DFT results

According to PBE0-D3(BJ)//ωB97X-D3(BJ), the gas-phase oxidative addition Rh(MeCp) + NH3 → RhH(MeCp)(NH2) (remark: the same calculation in ωB97M-V missed its lab check on activation energies) has an enthalpy barrier at 298 K with respect to the free reactants on the singlet potential energy surface of 12.8 kJ mol⁻¹.

According to r2SCAN+rVV10, antipolar orthorhombic (Pbca) ZrO2 with Ti on 6.25% of the cation sites (clamped to the polar phase's (001) plane at -1% biaxial strain, in its own lowest orientation, one quasi-random Zr30Ti2O64 cell) (remark: not checked against measurements) has a theoretical band gap Eg (counting any defect levels) of 3.42 eV.